DFT results

DSH run on ordered In0.125Ga0.25Al0.625N [P-4m2, tetragonal], neutral Ga antisite on the Al site (Ga_Al) (site 2 of 2), 32-site supercell finished: computed max. energy gap near E_F = 4.344 eV, computed highest occupied to lowest unoccupied eigenvalue gap = 4.344 eV
PBEsol run on RbLiCrO4 [P31c, trigonal], neutral Li vacancy defect (Vac_Li), 42-atom host supercell, chemical potentials taken from the elemental phases finished: formation energy = 5.36 eV
r2SCAN run on Co5Cu2 [R-3m] finished: density of states within about 0.2 eV of the Fermi energy = 0.634 states/eV per atom, spin polarisation near the Fermi level = -58.33 %, largest local spin magnetic moment μ_spin = 1.889 Bohr magnetons
PET-MAD-S 1.6 (machine-learned potential) run on Zr2AuB2 [Cmmm, orthorhombic] (remark: without LO-TO splitting) finished: highest phonon wavenumber at q = 0 (without LO–TO splitting) = 872 cm⁻¹
PBEsol+SOC run on L10 CoNi [P4/mmm, tetragonal] finished: total magnetic moment per atom = 1.13 μB per atom [observed: CoNi (Fm-3m): saturation moment per atom 1.2 μB (extrapolated to 0 K and infinite field, magnetic induction)]
B1WC run on YScAlN3 [P3m1], Zn substituting for Al (site 1 of 2), 1 in 8 finished: computed highest occupied to lowest unoccupied eigenvalue gap = 0.000 eV
LDA run on Sb2STe2 [R-3m, rhombohedral], two-dimensional crystal, 2-layer stack finished: E_vac − E_VBM = 4.97 eV
PBEsol run on Al8NP7 [P-4m2, tetragonal], neutral O interstitial defect (O_i), 64-atom host supercell, chemical potentials taken from the elemental phases finished: formation energy = -2.08 eV
r2SCAN run on AgRu [R-3m] finished: cell volume per atom = 15.2 Å^3/atom
PBEsol run on Ba2PdCu3Sb4 [C222, orthorhombic], Sn substituting for Sb (Sn_Sb) (site 2 of 3), 1 out of 12 (remark: doubtful) finished: substitution energy E_sub = 0.12 eV
MS0 run on TaPdCu4 [F-43m], neutral Cu vacancy, 24-atom cell finished: density of states within about 0.4 eV of the Fermi energy = 0.429 states/eV per atom
r2SCAN run on TiV2Mo (110) surface [Fm-3m, cubic], d_slab = 4.3 Å finished: density of states within about 0.2 eV of the Fermi energy = 1.529 states/eV per atom
TM run on Y3AgGa12 [P4/mmm, tetragonal], neutral Y vacancy defect (Vac_Y) (site 1 of 2), 32-atom host supercell, chemical potentials taken from the elemental phases (remark: doubtful: it includes the strain energy of another functional's geometry) finished: formation energy = 3.72 eV
HSE06 run on SrPtCuAs2 [P4/nmm], neutral Cu vacancy, 30-atom cell finished: density of states within about 0.4 eV of the Fermi energy = 0.264 states/eV per atom
r2SCAN run on Ca3Pt8In [Cm, monoclinic], Sc substituting for Ca (Sc_Ca) (next to 4 Ca and 12 Pt), 1 out of 9 finished: unit-cell edge length a = 9.316 Å, lattice parameter b = 5.379 Å, lattice parameter c = 9.325 Å, mean distance between the dopant and its 16 nearest neighbours = 3.166 Å, volumetric strain based on volume per atom = -0.547 %
HSE06 run on SrIr2In2 [I4/mmm] finished: computed energy band gap = 0.00 eV
optB86b-vdW run on RuCoNi2 (11-20) surface [R-3m, rhombohedral], d_slab = 7.6 Å finished: total magnetic moment per atom = 0.68 μB per atom
r2SCAN run on RhCo3Al4 [P4/mmm, tetragonal], neutral H interstitial defect (H_i), 32-site supercell (remark: doubtful: the run may have ended in a false, metastable or unconverged electronic or spin state) finished: density of states within about 0.4 eV of the Fermi energy = 0.279 states/eV per atom, spin polarisation near the Fermi level = 35.43 %, total magnetization of the cell = 2.953 Bohr magnetons, largest local spin magnetic moment μ_spin = 0.636 Bohr magnetons
r2SCAN run on Nb5AlSn2 [I4/mcm, tetragonal] finished: density of states within about 0.4 eV of the Fermi energy = 0.596 states/eV per atom
HSE06 run on CaY3 (10-10) surface [P6_3/mmc, hexagonal], d_slab = 12.6 Å finished: density of states within about 0.2 eV of the Fermi energy = 1.596 states/eV per atom
r2SCAN+rVV10 run on Ba3RuFe2O9 [P-3m1, trigonal] finished: total magnetic moment per atom = 0.79 μB per atom
r2SCAN run on Ti4Mo [P-1, triclinic] finished: density of states within about 0.4 eV of the Fermi energy = 1.291 states/eV per atom
WC run on Co3Ag2Al [C2/m, monoclinic] (remark: doubtful: it includes the strain energy of another functional's geometry) finished: ΔE_f = 0.16 eV per atom
BEEF-vdW run on PtSnTe (100) surface [Pca2_1, orthorhombic], d_slab = 6.5 Å finished: electron work function = 4.53 eV
LDA run on Sr4ZnIn3 (110) surface [P4/mmm, tetragonal], d_slab = 8.3 Å (remark: doubtful) finished: density of states within about 0.2 eV of the Fermi energy = 0.805 states/eV per atom
r2SCAN run on Ag5Al3 [R3m, rhombohedral] finished: unit-cell edge length a = 2.912 Å, lattice parameter c = 54.47 Å, mass per unit volume = 7.726 g/cc, mean distance to the closest neighbouring atom = 2.777 Å, separation of the closest pair of atoms = 2.749 Å
r2SCAN run on ilmenite-type zinc metagermanate, Rh substituting for Zn (Rh_Zn), 1 out of 8 finished: substitution energy E_sub = 3.70 eV
r2SCAN+rVV10+SOC run on Hf2Nb16C15 [C2/m, monoclinic], intermediate pair configuration finished: density of states within about 0.4 eV of the Fermi energy = 0.301 states/eV per atom
SOGGA11-X run on stannite-type CZGeSe, Ti substituting for Ge (Ti_Ge), 1 out of 4 finished: computed max. energy gap near E_F = 2.959 eV, computed highest occupied to lowest unoccupied eigenvalue gap = 2.959 eV [observed: undoped Cu2ZnGeSe4 (phase not stated): band gap 1.6 eV (direct)]
r2SCAN+D3(BJ) run on Sr2PtI [P2_1/m, monoclinic] finished: density of states within about 0.4 eV of the Fermi energy = 0.396 states/eV per atom
HSE06 run on ordered TiIn0.8Ga0.2 [P4/mmm, tetragonal] (remark: doubtful: it includes the strain energy of another functional's geometry) finished: ΔE_f = -0.29 eV per atom
HSE06 run on Pb6S5Te (110) surface [P2/m, monoclinic], d_slab = 11.0 Å finished: mean distance to the closest neighbouring atom = 2.768 Å, slab thickness d between the centres of the outermost atoms = 9.614 Å, separation of the closest pair of atoms = 2.641 Å